Q: What does r2SCAN with HSE06's shift give for Te40As33Ge27 glass (remark: a learned potential made the glass)?
A: The refractive index at 1550 nm is 4.365.

Q: What does r2SCAN with HSE06's shift give for Te33Se29Ge24P14 glass (remark: a learned potential made the glass)?
A: The refractive index at 1550 nm is 3.323.